Simulation summary

cubic Cs2AgYCl6 [Fm-3m], Sr at the Y position (Sr_Y), sublattice concentration 1/4 / GGA-PBEsol / net magnetic moment of the simulation cell (spin only) 0.998 μ_B / maximum site-projected spin moment 0.151 μ_B
monoclinic Rb3InS3 [C2/m], Pb at the In position (Pb_In), sublattice concentration 1/4 / GGA-PBEsol / net magnetic moment of the simulation cell (spin only) 0.998 μ_B / maximum site-projected spin moment 0.128 μ_B
AlN, neutral interstitial N (N_i), 36-atom simulation cell / GGA-PBEsol / net magnetic moment of the simulation cell (spin only) 1 μ_B / maximum site-projected spin moment 0.381 μ_B
cubic Cs2PtI6 [Fm-3m], neutral interstitial Pt (Pt_i), 36-atom simulation cell / r2SCANh (remark: doubtful: the k-mesh, or the interpolation on it, may be too coarse) / net magnetic moment of the simulation cell (spin only) 2 μ_B / maximum site-projected spin moment 0.109 μ_B